DFT results

We ran DFT (r2SCAN) on a substitutional nitrogen impurity (N_O) in low-density (5.24 g cm⁻³) amorphous InGaZnO4 (O site originally coordinated by two Ga at 1.86 and 1.88 Å and one Zn at 2.04 Å) (remark: a learned potential made the glass; not checked against measurements, and a related check on crystals missed; the RPA puts such levels lower in energy; one site in one model) and found that its (1+/1−) thermodynamic transition level below the conduction band edge is 0.76 eV.